First-principles data

We ran HSE on a Zr<sub>3</sub>N(10-10) slab in R-3c, #167 (t<sub>film</sub> = 8.1 Å) and found that its calculated band gap is 0.00 eV.
We ran r²SCAN on a (10-10) film of ScPtSn (about 8 Å thick, with Cu for the outermost Pt) and found that its calculated band gap is 0.00 eV.
We ran r²SCAN+rVV10 on a Bi<sub>3</sub>TiBa(10-10) slab in P6<sub>3</sub>/mmc, #194 (t<sub>film</sub> = 19.5 Å) and found that its calculated band gap is 0.00 eV.
We ran HISS on Sn<sub>2</sub>Mg<sub>2</sub>GeO<sub>8</sub> in C2/m, #12 and found that its calculated band gap is 5.19 eV.
We ran BEEF-vdW on WInOBr4 in P-1 and found that its calculated band gap is 0.00 eV.
When a ZnBeTe<sub>2</sub>(110) slab in I-42d, #122 (t<sub>film</sub> = 6.2 Å) is calculated with HSE, the calculated band gap is 2.25 eV.
We ran TM on Na2S4SbSc in No. 10 and found that its calculated band gap is 1.37 eV.
When a Sc<sub>3</sub>Y<sub>4</sub>(101) slab in I4/mmm, #139 (t<sub>film</sub> = 6.8 Å) is calculated with HSE, the calculated band gap is 0.00 eV.
We ran HSE on the (100) surface of AuCu2SiS4 in I-42m (5.4 Å film) and found that its calculated band gap is 0.00 eV.
When an AuNb<sub>2</sub>C(11-20) slab in R3m, #160 (t<sub>film</sub> = 9.4 Å) is calculated with optPBE-vdW, the calculated band gap is 0.00 eV.
When Y<sub>6</sub>Mg<sub>2</sub>C in C2/m, #12 is calculated with GGA-PBEsol, the calculated band gap is 0.00 eV.
We ran HSE on AgLi<sub>3</sub>K<sub>4</sub>Se<sub>4</sub> in I-42m, #121 and found that its calculated band gap is 2.93 eV.
When a Zn<sub>4</sub>CdSeTe<sub>4</sub>(100) slab in Imm2, #44 (t<sub>film</sub> = 8.6 Å) is calculated with HSEsol, the calculated band gap is 2.49 eV.
When the (101) surface of Pt4Sn in I4/m (10.2 Å film) is calculated with vdW-DF2, the calculated band gap is 0.00 eV.
We ran HSE03 on Ni<sub>2</sub>Ti in P6<sub>3</sub>/mmc, #194 and found that its calculated band gap is 0.00 eV.
When RhYMg in P-62m, #189 is calculated with TASK, the calculated band gap is 0.00 eV.
When the (010) surface of YNbN2 in Pnma (6.5 Å film) is calculated with HSE, the calculated band gap is 0.00 eV.
We ran HSE on a SrBaGe<sub>3</sub>(001) slab in Cmcm, #63 (t<sub>film</sub> = 6.3 Å) and found that its calculated band gap is 0.00 eV.
We ran HISS on TcRb<sub>2</sub>Br<sub>2</sub>I<sub>4</sub> in C2/m, #12 and found that its calculated band gap is 0.00 eV.
When a PdRh<sub>2</sub>La<sub>2</sub>(101) slab in P4/mbm, #127 (t<sub>film</sub> = 12.0 Å) is calculated with HISS, the calculated band gap is 0.00 eV.
When BaCaTe2 in R-3m is calculated with TM, the calculated band gap is 1.53 eV.
When Ir<sub>3</sub>W in Pm-3m, #221 is calculated with r²SCAN+rVV10, the calculated band gap is 0.00 eV.
When a thin (110)-oriented layer of ScLa<sub>4</sub>Mg<sub>3</sub> (slab thickness of about 11 Å) is calculated with HSE, the calculated band gap is 0.00 eV.
When ordered Rb0.75K0.25Na0.5Li0.5Te in Fmm2 is calculated with WC, the calculated band gap is 2.06 eV.